| formula | space group | theory | volume per atom [Å³/atom] |
|---|---|---|---|
| monoclinic In5GaAl2As8 | Pm | DFT-PBEsol | 26 |
| monoclinic SnSi3GeC3 | Cm | PET-MAD-S 1.6 (machine-learned potential) | 14 |